First-principles data

Compound & Functional & Remark & Base-10 logarithm of the forward reaction rate constant in s⁻¹ at 200 °C & Base-10 logarithm of the forward reaction rate constant in s⁻¹ at 300 °C & Base-10 logarithm of the forward reaction rate constant in s⁻¹ at 400 °C & log10 of the reverse rate constant in s⁻¹ at 300 °C, per site at unit coverages & log10 of the fraction of gas-phase collisions with the surface that lead to reaction at 300 °C \\
\hline
the reaction CH2NH* → CHNH* + H* on Mo(111) & harmonic transition-state theory on r²SCAN+rVV10//rev-vdW-DF2 & the same calculation in rev-vdW-DF2 missed its lab check on barriers & 8.4 & 9.3 & 9.8 & 6.2 & 0.0 \\